DFT results

1. Ti2Cr4Ge3C3 (C2/c): DFT-r2SCAN partial DOS of Ti 3d states at E_F per eV and Ti atom 0.76, partial DOS of Cr 3d states at E_F per eV and Cr atom 1.06, partial DOS of Ge 4s states at E_F per eV and Ge atom 0.018, partial DOS of Ge 4p states at E_F per eV and Ge atom 0.24, partial DOS of C 2p states at E_F per eV and C atom 0.072
2. Pr4MgCo (F-43m, No. 216): DFT-r2SCAN partial DOS of Pr 5d states at E_F per eV and Pr atom 0.85, partial DOS of Co 3d states at E_F per eV and Co atom 0.49
3. Ni2InAs (Pbcm): DFT-r2SCAN partial DOS of Ni 3d states at E_F per eV and Ni atom 0.63, partial DOS of In 5s states at E_F per eV and In atom 0.062, partial DOS of In 5p states at E_F per eV and In atom 0.35, partial DOS of As 4s states at E_F per eV and As atom 0.048, partial DOS of As 4p states at E_F per eV and As atom 0.41
4. Pt3AuZn6 (P21/m, No. 11): DFT-r2SCAN partial DOS of Pt 5d states at E_F per eV and Pt atom 0.23, partial DOS of Au 5d states at E_F per eV and Au atom 0.079, partial DOS of Zn 3d states at E_F per eV and Zn atom 0.007
5. Hf3Fe2In3 (P-62m, No. 189): DFT-r2SCAN partial DOS of Hf 5d states at E_F per eV and Hf atom 0.43, partial DOS of Fe 3d states at E_F per eV and Fe atom 0.57, partial DOS of In 5s states at E_F per eV and In atom 0.024, partial DOS of In 5p states at E_F per eV and In atom 0.17
6. Lu4Ir7Ge6 (Im-3m, No. 229): DFT-r2SCAN partial DOS of Lu 5d states at E_F per eV and Lu atom 0.32, partial DOS of Lu 4f states at E_F per eV and Lu atom 0.001, partial DOS of Ir 5d states at E_F per eV and Ir atom 0.36, partial DOS of Ge 4s states at E_F per eV and Ge atom 0.007, partial DOS of Ge 4p states at E_F per eV and Ge atom 0.11
7. Nb4Ga2C (Fd-3m, No. 227): DFT-r2SCAN partial DOS of Nb 4d states at E_F per eV and Nb atom 0.47, partial DOS of Ga 4s states at E_F per eV and Ga atom 0.010, partial DOS of Ga 4p states at E_F per eV and Ga atom 0.076, partial DOS of C 2p states at E_F per eV and C atom 0.10
8. CrFe2Rh (Pmm2, No. 25): DFT-r2SCAN partial DOS of Cr 3d states at E_F per eV and Cr atom 0.92, partial DOS of Fe 3d states at E_F per eV and Fe atom 0.77, partial DOS of Rh 4d states at E_F per eV and Rh atom 0.58
9. Pd8Pt2Zn (C2/m, No. 12): DFT-r2SCAN partial DOS of Pd 4d states at E_F per eV and Pd atom 1.32, partial DOS of Pt 5d states at E_F per eV and Pt atom 1.64, partial DOS of Zn 3d states at E_F per eV and Zn atom 0.009
10. HfZr2Al (P4/mmm, No. 123): DFT-r2SCAN partial DOS of Hf 5d states at E_F per eV and Hf atom 0.76, partial DOS of Zr 4d states at E_F per eV and Zr atom 1.13, partial DOS of Al 3p states at E_F per eV and Al atom 0.38
11. Zr2Ru6C (Fm-3m, No. 225): DFT-r2SCAN partial DOS of Zr 4d states at E_F per eV and Zr atom 0.36, partial DOS of Ru 4d states at E_F per eV and Ru atom 0.77, partial DOS of C 2p states at E_F per eV and C atom 0.13
12. Y3Ir5B2 (P4/mbm, No. 127): DFT-r2SCAN partial DOS of Y 4d states at E_F per eV and Y atom 0.17, partial DOS of Ir 5d states at E_F per eV and Ir atom 0.22, partial DOS of B 2p states at E_F per eV and B atom 0.11
13. Mg7Ag2Zn2 (Imm2, No. 44): DFT-r2SCAN partial DOS of Ag 4d states at E_F per eV and Ag atom 0.023, partial DOS of Zn 3d states at E_F per eV and Zn atom 0.004
14. MgPdAu (Cm): DFT-r2SCAN partial DOS of Pd 4d states at E_F per eV and Pd atom 0.13, partial DOS of Au 5d states at E_F per eV and Au atom 0.052
15. W2MoMnB4 (Pmm2, No. 25): DFT-r2SCAN partial DOS of W 5d states at E_F per eV and W atom 0.46, partial DOS of Mo 4d states at E_F per eV and Mo atom 0.48, partial DOS of Mn 3d states at E_F per eV and Mn atom 0.64, partial DOS of B 2p states at E_F per eV and B atom 0.074
16. Ti3Fe2Pd2As4 (Pm, No. 6): DFT-r2SCAN partial DOS of Ti 3d states at E_F per eV and Ti atom 0.47, partial DOS of Fe 3d states at E_F per eV and Fe atom 0.26, partial DOS of Pd 4d states at E_F per eV and Pd atom 0.093, partial DOS of As 4s states at E_F per eV and As atom 0.003, partial DOS of As 4p states at E_F per eV and As atom 0.062